Within r2SCAN, tetragonal titanium monoaluminide [P4/mmm] (CuAu-type (L1_0), uniaxial-stress compression along [001]) is found to have an E (small strain) of 130 GPa.
Within r2SCAN, trigonal Pd2Al3 [P-3m1] (D513, tensile strain along [2-1-10], remaining stresses relaxed) is found to have an E (small strain) of 190 GPa.
Within r2SCAN, monoclinic gallia [C2/m] (β-Ga2O3 structure, b < c < a, β = 104°, uniaxial compression along [001], all other stress components relaxed) is found to have an E (small strain) of 251 GPa.
orthorhombic Rh2Si [Pnma] (structure type Co2Si, lattice parameters b < a < c, [010] tensile test under uniaxial stress conditions) was studied in r2SCAN, where its E (small strain) equals 220 GPa.
Within r2SCAN, tetragonal niobium trialuminide [I4/mmm] (D0₂₂, ideal tension in [100], relaxed transverse and shear stresses) is found to have an E (small strain) of 225 GPa.